First-principles data

aqueous reaction with reactants SiH2(CH3)(SiH2OH) and HF and products SiH3(CH3) and SiH2F(OH), undissociated molecules at 1 mol/L in pure water, no explicit solvent | LC-ωPBE-D3(BJ)/SMD//B3LYP-D4 (remark: checked against only a few measurements; the continuum hydrates HF too weakly) | reaction free energy at 25 °C: -140.4 kJ/mol
aqueous reaction with reactants NH2OH and SiH2(SiH3)2 and products SiH2(ONH2)(SiH3) and SiH4, undissociated molecules at 1 mol/L in pure water, no explicit solvent | DLPNO-CCSD(T)/CBS//B3LYP-D4 plus ωB97M-V/SMD solvation (remark: checked against only a few measurements) | reaction free energy at 25 °C: -59.5 kJ/mol
aqueous reaction with reactants Si(OH)3(CH3) and H2O and products CH4 and Si(OH)4, undissociated molecules at 1 mol/L in pure water, no explicit solvent | LC-ωPBE-D3(BJ)/SMD//B3LYP-D4 (remark: checked against only a few measurements) | reaction free energy at 25 °C: -94.5 kJ/mol
the aqueous reaction HOCl + SiH(SiH3)3 → HCl + SiH(SiH3)2(OSiH3), undissociated molecules at 1 mol/L in pure water, no explicit solvent | ωB97M-V/C-PCM//B3LYP-D4 (remark: checked against only a few measurements) | reaction free energy at 25 °C: -398.0 kJ/mol